DFT results

DD-PBE0 predicts that orthorhombic aluminum titanate (space group Pnnm) (under an applied pressure of 10 GPa) has a theoretical minimum vertical band gap of 6.750 eV.

In the lab, unstrained MoC (phase not stated) shows a band gap of 0 eV (a metal, no gap). LDA predicts that MoC (space group P63/mmc) (on the lattice of MoN) has a theoretical band gap of 0.00 eV.

LDA predicts that CaF2-type nickel disilicide has a lowest optical phonon frequency at Γ (imaginary shown as negative) of 314.1 cm-1.

HSE06+D3(BJ) predicts that C4H9Cl2F3O3PSSb (space group P21/c) (remark: doubtful: the cell isn't fully relaxed) has an enthalpy of formation of -0.78 eV/atom.